Simulation summary

According to r²SCAN+D3(BJ), ordered ZnS0.5Se0.5 [No. 122] has a cell volume per atom of 20.8 Å^3/atom.
At the HSE06 level, KCl3 (potassium chloride) [No. 166] shows a cell volume per atom of 39.8 Å^3/atom.